First-principles data

crystal	symmetry	system	theory	remark	result
Bi₂SSb₄Te₈	Cm	2D slab, 2-layer-thick film	HSEsol+SOC	-	theoretical smallest direct gap 0.238 eV
CoCuNi₆	P4/mmm	Pd at the Ni position (Pd_{Ni}) (next to 4 Co and 8 Ni), on 1 of 24 sublattice sites	r²SCAN	-	density of states within about 0.4 eV of the Fermi level 1.004 states/eV per atom; spin polarisation near the Fermi level -70.84 %; net spin moment of the cell 23.47 μB; largest spin moment on one atom 2.099 μB
Se₅SiY₅	C2/m	(100) face, 18.2 Å slab	HSE06	-	density of states within about 0.2 eV of the Fermi level 0.265 states/eV per atom
AuPtTi	I4mm	-	HSE06	doubtful: it includes the strain energy of another functional's geometry	formation energy -0.82 eV per atom
Ga₃Hf₃NiRh₂	P6̄2m	(101̄0) face, 18.4 Å slab	PET-OMat-S (machine-learned potential)	-	surface energy 1.81 J/m²
F₆KMnRb₂	I4/m	neutral F vacancy (V_{F}) (6-fold site), 30-atom host supercell	r2SCAN+rVV10	-	net spin moment of the cell 13 μB; largest spin moment on one atom 3.969 μB
Li2CdSiO4	Pmn21	In substituting for Si, 1 in 4	MACE-MPA-0+D3(BJ) (machine-learned potential)	-	substitution energy 6.77 eV
Al₂MoW	P4mm	(110) face, 11.4 Å slab	GGA-PBEsol	-	work function 4.62 eV
GeSY	I4/mmm	Bi at the Ge position (Bi_{Ge}), on 1 of 10 sublattice sites	r2SCAN+rVV10	-	density of states within about 0.4 eV of the Fermi level 0.311 states/eV per atom
AgBa₂Ga₃	Fmmm	Rb at the Ba position (Rb_{Ba}) (next to 2 Ag and 10 Ga), on 1 of 8 sublattice sites	r²SCAN	-	lattice constant a 9.072 Å; lattice constant b 9.945 Å; lattice constant c 15.66 Å; mean distance from the doped site to its 12 nearest neighbours 3.635 Å; change in volume per atom 0.656 %
Sr2Fe3O3S2	Pbam	N substituting for S, 1 in 8	r²SCAN	-	substitution energy 2.73 eV
Al₃Co₂Zn	P4/mmm	(110) face, 4.0 Å slab	HSE06	doubtful	density of states within about 0.2 eV of the Fermi level 0.288 states/eV per atom; spin polarisation near the Fermi level -26.42 %
GaS	R3̄m	Zr at the Ga position (Zr_{Ga}), on 1 of 14 sublattice sites	BEEF-vdW	-	net spin moment of the cell 0.995 μB; largest spin moment on one atom 0.531 μB
NbO₈TiW₂	Imm2	-	TM	-	density of states within about 0.4 eV of the Fermi level 0.439 states/eV per atom
CsCu₄S₃	P4/mmm	Ni at the Cu position (Ni_{Cu}), on 1 of 16 sublattice sites	HSE06	-	density of states within about 0.4 eV of the Fermi level 0.303 states/eV per atom; spin polarisation near the Fermi level 17.31 %; net spin moment of the cell 0.465 μB; largest spin moment on one atom 1.470 μB
F₆Li₂Zr	P3̄1m	(112̄0) face, 10.0 Å slab	HSE06	-	ionization potential 9.74 eV